Computed values

r2SCAN+D3(BJ)-ATM run on As3 Ba2 Pd2 Pt2 (I-4m2, no. 119) finished: average volume per atom = 21.9 Å³/atom
PBEsol run on Ag2 Al1 Pd4 Zn1 (P4/mmm, no. 123) finished: average volume per atom = 14.7 Å³/atom
rev-vdW-DF2 run on Nb1 Pt1 Se8 Sn2 (P2/m, no. 10), lattice fixed to that of NbSn2PtS8 finished: density of states N(E) averaged over approximately E_F ± 0.4 eV = 0.393 states/eV per atom
PBEsol+DMFT run on YRuIr (Imma), -3.6% biaxial strain in the (001) plane finished: maximum PM-phase persistent d-shell moment = 0.153 μ_B, largest unscreened (instantaneous) d-shell local moment = 1.548 μ_B, effective mass enhancement = 1.111
PBEsol run on geikielite (MgTiO3), -4.5% axial strain along [0001] at fixed cross-section finished: strain energy = 18.37 meV atom⁻¹, uniaxial stress σ (positive in tension) = -12.98 GPa
PBEsol run on Bi4 Cd5 Sr1 (P-3m1, no. 164), uniaxial [11-20] strain of -0.5% finished: average volume per atom = 30.0 Å³/atom
BLYP run on Ag1 Rh7 (Fm-3m, no. 225) finished: average volume per atom = 15.3 Å³/atom
TM run on Au1 Cd1 P1 (P63/mmc, no. 194), lattice fixed to that of CaAuP finished: computed band-gap energy = 0.00 eV